Calculated properties

intermetallic W₃Mo₂ (C2/m)
functional: GGA-PBEsol
average volume per atom: 16 Å³ per atom